DFT results

Formula; Symmetry; System; Method; Remark; Result
AlSnSe2; I4/mcm; electrons; r2SCAN+SOC; The undoped crystal's own electrons and holes change the coefficient by 10 μV/K or more up to 10²¹ per cm³ at 300 K, up to 10²¹ at 600 K and up to 10²¹ at 900 K, and the second set's often at heavier doping and lower temperature too. Those values hang on the overlap, and on giving electrons and holes the same relaxation time. r2SCAN can close a real gap. HSE06 gives these bands no gap; "thermopower at 900 K for a doping level of 1e+18 cm⁻³ -8 μV/K; thermopower at 900 K for a doping level of 1e+19 cm⁻³ -8 μV/K; thermopower at 900 K for a doping level of 1e+20 cm⁻³ -8 μV/K; thermopower at 900 K for a doping level of 1e+21 cm⁻³ -6 μV/K"
Bi2 O21 S6; P-1, no. 2; hole transport; HSE06+SOC; The holes are so heavy that they may hop rather than move in bands, which the calculation assumes; "thermopower at 900 K for a doping level of 1e+18 cm⁻³ 816 μV/K; thermopower at 900 K for a doping level of 1e+19 cm⁻³ 618 μV/K; thermopower at 900 K for a doping level of 1e+20 cm⁻³ 420 μV/K; thermopower at 900 K for a doping level of 1e+21 cm⁻³ 228 μV/K"
MgGeAs2; I-42d; holes; HSE06+SOC; -; "thermopower at 900 K for a doping level of 1e+18 cm⁻³ 632 μV/K; thermopower at 900 K for a doping level of 1e+19 cm⁻³ 436 μV/K; thermopower at 900 K for a doping level of 1e+20 cm⁻³ 257 μV/K; thermopower at 900 K for a doping level of 1e+21 cm⁻³ 117 μV/K"
Rb2GeSi3O9; P63/m; electrons; r2SCAN+SOC; -; "thermopower at 900 K for a doping level of 1e+18 cm⁻³ -534 μV/K; thermopower at 900 K for a doping level of 1e+19 cm⁻³ -338 μV/K; thermopower at 900 K for a doping level of 1e+20 cm⁻³ -157 μV/K"
Cr1 La2 O6; C2/c, no. 15; hole transport; HSE06+SOC; -; "thermopower at 900 K for a doping level of 1e+18 cm⁻³ 849 μV/K; thermopower at 900 K for a doping level of 1e+19 cm⁻³ 650 μV/K; thermopower at 900 K for a doping level of 1e+20 cm⁻³ 452 μV/K; thermopower at 900 K for a doping level of 1e+21 cm⁻³ 252 μV/K"
K2ZrSi3O9; P63/m; electrons; r2SCAN+SOC; -; "thermopower at 900 K for a doping level of 1e+18 cm⁻³ -740 μV/K; thermopower at 900 K for a doping level of 1e+19 cm⁻³ -542 μV/K; thermopower at 900 K for a doping level of 1e+20 cm⁻³ -351 μV/K; thermopower at 900 K for a doping level of 1e+21 cm⁻³ -191 μV/K"
Zn3Al2S6; R3; holes; HSE06+SOC; -; "thermopower at 900 K for a doping level of 1e+18 cm⁻³ 731 μV/K; thermopower at 900 K for a doping level of 1e+19 cm⁻³ 533 μV/K; thermopower at 900 K for a doping level of 1e+20 cm⁻³ 336 μV/K; thermopower at 900 K for a doping level of 1e+21 cm⁻³ 148 μV/K"
Ca1 F10 Sr4; I4/m, no. 87; electrons in the conduction band; HSE06+SOC; -; "thermopower at 900 K for a doping level of 1e+18 cm⁻³ -554 μV/K; thermopower at 900 K for a doping level of 1e+19 cm⁻³ -357 μV/K; thermopower at 900 K for a doping level of 1e+20 cm⁻³ -172 μV/K"